Calculated properties

[LAK + Boltzmann transport with a constant relaxation time] Au2HfAl (Fm-3m), r2SCAN structure (remark: the same calculation in r2SCAN missed its lab check on Hall coefficients for a constant mean free path; the lattice has imaginary phonons at 295 K in one or more functionals): low-field ordinary Hall constant at 295 K (positive if hole-like) = -3.75 ×10⁻¹⁰ m³/C
[r²SCAN + SOC + Boltzmann transport with a constant mean free path] tetragonal ScAu₂ (I4/mmm), r²SCAN geometry (remark: the same calculation in r2SCAN missed its lab check; the mean Hall coefficient's sign depends on the scattering that is assumed): initial slope dρ_H/dB of the ordinary Hall resistivity for B ∥ a at 295 K (negative if electron-like) = -1.09 ×10⁻¹⁰ m³/C, ordinary Hall coefficient R0 in the low-field limit (T = 295 K, H ∥ c, negative for electrons) = 3.19 ×10⁻¹⁰ m³/C, orientation-averaged normal Hall coefficient at 295 K (low field, negative for n-type conduction) = 0.338 ×10⁻¹⁰ m³/C
[LAK + Boltzmann transport with a constant relaxation time] rhombohedral AgSbTe₂, r²SCAN geometry (remark: the same calculation in r2SCAN missed its lab check on Hall coefficients for a constant mean free path; without dispersion, so weakly bound layers or chains may lie too far apart; the lattice has imaginary phonons at 295 K in one or more functionals; the mean Hall coefficient's sign depends on the scattering that is assumed): initial slope dρ_H/dB of the ordinary Hall resistivity for B ∥ a at 295 K (negative if electron-like) = -22.0 ×10⁻¹⁰ m³/C, ordinary Hall coefficient R0 in the low-field limit (T = 295 K, H ∥ c, negative for electrons) = -12.0 ×10⁻¹⁰ m³/C, orientation-averaged normal Hall coefficient at 295 K (low field, negative for n-type conduction) = -18.6 ×10⁻¹⁰ m³/C
[PBEsol + Boltzmann transport with a constant relaxation time] Ir4Si5 (P21/m), r2SCAN structure, axes b < a < c (remark: the same calculation in r2SCAN missed its lab check on Hall coefficients for a constant mean free path; so anisotropic that a polycrystal's value can lie far from the mean): orientation-averaged normal Hall coefficient at 295 K (low field, negative for n-type conduction) = -5.69 ×10⁻¹⁰ m³/C